DFT results

The initial uptake of bis(ethylcyclopentadienyl)ruthenium with no inhibitor on Ru(0001), with a quarter layer of O in hcp hollows (2×2) versus methylated amorphous SiO2 (a model of SiOCH), with 2.8 Si-CH3 and 1.4 OH per nm² (10 Pa precursor partial pressure) was studied in transition-state theory on r2SCAN+rVV10 (no better than guessing on published processes) (remark: this method missed its lab check on sticking probabilities; first steps on ideal surfaces, not a film's selectivity; one patch of a glass that a learned potential made; the slab may have a lower form; this approach missed its lab check on selectivity; uptake on O-covered Ru may be too high; uptake on SiOCH may be too high), where its log10 of the uptake rate on O-covered Ru over that on SiOCH (250 °C) equals 18.6 and its log10 of the uptake rate on O-covered Ru over that on SiOCH (350 °C) equals 15.6.